Simulation summary

triclinic ordered Si3.5Ge1.5C2 (P1) | BEEF-vdW | D(E) averaged from about 0.4 eV below to about 0.4 eV above EF: 0.142 states/eV per atom
rhombohedral V2CoNiSi2 (R-3m), neutral vanadium-on-Ni antisite, cell size N_atoms = 24 | PBEsol+DMFT | maximum long-time d-shell magnetic moment in the paramagnetic phase: 0.817 μ_B | instantaneous d-shell moment (maximum over sites): 2.092 μ_B
triclinic SnHgS2 (P-1), (100) slab, thickness t = 7.5 Å | PBEsol | D(E) averaged from about 0.2 eV below to about 0.2 eV above EF: 0.268 states/eV per atom
tetragonal TiNbV (P4/nmm), (110) slab, thickness t = 6.7 Å | LDA | E_vac − EF: 4.2 eV